trigonal magnesium bromide chloride (P-3m1, #164) | r2SCAN+rVV10 | min ω$_{opt}$(Γ): 13 1/cm | highest zone-centre vibrational frequency including the LO shift: 369 1/cm
monoclinic BiSbBr$_4$Cl$_2$ (C2, #5) | r2SCAN+rVV10 | min ω$_{opt}$(Γ): -25 1/cm | highest zone-centre vibrational frequency including the LO shift: 241 1/cm
In2Ge3Te3O18 (P321) | r2SCAN | min ω$_{opt}$(Γ): 104 1/cm | highest Γ-point phonon frequency without LO–TO splitting: 751 1/cm